Calculated properties

4H-SiC in P63mc, B on Si's site next to C on Si's site, 4H polytype, charge 0, C1 symmetry, local vibrational mode: the highest of 5 found about its light atoms, mostly of atoms other than the defect's C and B, in a phonon gap / DFT-r2SCAN (remark: its lab check passed, but had no case like this; further local modes may be missing) / harmonic isotope shift ν(¹³C) − ν(¹²C) for substitution of the defect C atom -1.0 cm^-1 / harmonic frequency shift on substituting ¹³C for ¹²C at a neighbouring site 1.68 Å from the defect C atom -7.1 cm^-1